Q: What does r²SCAN+rVV10 give for cubic ErMg(110)/hexagonal Ti5Si3(10-10)?
A: The work of separation is 3.02 J/m², the shortest distance across is 2.81 Å and the contact potential is 0.21 eV.

Task: estimate the r²SCAN+rVV10 result for Pnma GeS(001) on Pc Ag2ZnSiO4(010).
Answer: work of separation 0.86 J/m², shortest distance across 1.85 Å and interface dipole -0.48 eV

Task: estimate the r²SCAN+rVV10 result for AgMg(110) on Ti-ended Ti2SnC(0001) (211 MAX structure).
Answer: work of separation 3.12 J/m², work of adhesion (at most twice the metal's surface energy) 2.18 J/m², contact angle 0 degrees and spacing 2.42 Å

Task: estimate the r²SCAN+rVV10 result for cubic Ge(110)/orthorhombic ScAlN2(110) [wurtzite (10-10)].
Answer: work of separation 1.44 J/m², shortest distance across 1.97 Å and interface dipole 1.95 eV